Ce4RuPt3 [Pmm2]; r2SCAN meta-GGA; magnetisation 0.19 T; spin polarisation at Fermi level 57 %
Rb3NiO2 [P41212]; r2SCAN meta-GGA; magnetisation 0.081 T
BiMnSe2 [R-3m]; r²SCAN+rVV10; magnetisation 0.47 T; spin polarisation at Fermi level 68 %
LiUSnS4 [Imma]; r²SCAN+rVV10; magnetisation 0.11 T; spin polarisation at Fermi level 5 %
CeSc(BO3)2 [R-3]; r²SCAN+U; magnetisation 0.10 T
NaSr3MoO6 [C2/c]; r²SCAN+U; magnetisation 0.074 T
KAmHfZrO6 [Cm]; r2SCAN meta-GGA; magnetisation 0.50 T
Ti4MnGa3 [Pmm2]; r2SCAN meta-GGA; magnetisation 0.16 T; spin polarisation at Fermi level -16 %
Cs2Ac2PaS6 [C2/m]; r²SCAN+rVV10; magnetisation 0.030 T
CaNi2O4 [Pnma]; r²SCAN+U; magnetisation 0.34 T; spin polarisation at Fermi level 100 %
V3Rh2Pt [Imma]; r2SCAN meta-GGA; magnetisation 0.045 T; spin polarisation at Fermi level -6 %
Pa2Pu3ZrN6 [C2/m]; r2SCAN meta-GGA; magnetisation 1.03 T; spin polarisation at Fermi level -49 %
ordered Zr0.5Ti2.5Co2 [P4/mmm]; r2SCAN meta-GGA; magnetisation 0.28 T; spin polarisation at Fermi level 41 %
Co2IrSi [F-43m]; r2SCAN meta-GGA; magnetisation 0.79 T; spin polarisation at Fermi level -33 %
Cs2KEuF6 [P-1]; r2SCAN meta-GGA; magnetisation 0.32 T
CrFe8 [I4/mmm]; r2SCAN meta-GGA; magnetisation 1.95 T; spin polarisation at Fermi level -11 %
FrPuF6 [R-3]; r²SCAN+U; magnetisation 0.22 T
La3YMg4 [P4/mmm]; r2SCAN meta-GGA; magnetisation 0.004 T; spin polarisation at Fermi level 5 %
ScFe4Ga8 [I4/mmm]; r2SCAN meta-GGA; magnetisation 0.51 T; spin polarisation at Fermi level -35 %
ordered Sr3.5Ca0.5IrO6 [R32]; r2SCAN meta-GGA; magnetisation 0.073 T
K2NbSi6O15 [P-1]; r2SCAN meta-GGA; magnetisation 0.035 T
YMnCoB2 [I-4m2]; r2SCAN meta-GGA; magnetisation 0.42 T; spin polarisation at Fermi level -15 %
Ni2MnSbO6 [P1]; r²SCAN+U; magnetisation 0.44 T
WCr3 [Fm-3m]; r2SCAN meta-GGA; magnetisation 0.014 T; spin polarisation at Fermi level 17 %
Cs2NaGdI6 [Fm-3m]; r²SCAN+rVV10; magnetisation 0.18 T
Y5Te [Cm]; r2SCAN meta-GGA; magnetisation 0.002 T; spin polarisation at Fermi level -24 %
Mo2O2(PO4)(P2O7) [P-1]; r²SCAN+U; magnetisation 0.042 T
CrMnB4 [P6/mmm]; r2SCAN meta-GGA; magnetisation 0.17 T; spin polarisation at Fermi level -43 %
KPuMo2O8 [P-3m1]; r2SCAN meta-GGA; magnetisation 0.25 T
InPuOTe2 [P4/nmm]; r²SCAN+rVV10; magnetisation 0.41 T; spin polarisation at Fermi level 90 %
Ba2ScAg3Sb4 [P-4m2]; r²SCAN+rVV10; magnetisation 0.019 T; spin polarisation at Fermi level 38 %
Yb2CoIr3 [R-3m]; r2SCAN meta-GGA; magnetisation 0.28 T; spin polarisation at Fermi level -68 %